{"formula": "La₂FeAlO₆", "sg": "I4/m, #87", "xc": "BLYP", "average DOS within approximately ±0.2 eV of the Fermi level [states/eV per atom]": 0.176, "spin polarization ratio near the Fermi energy [%]": -4.34, "max. atomic spin moment ms [μ_B]": 3.771}
{"formula": "SnPb", "sg": "Fm3̄m, #225", "xc": "GGA-PBE", "average DOS within approximately ±0.2 eV of the Fermi level [states/eV per atom]": 0.620}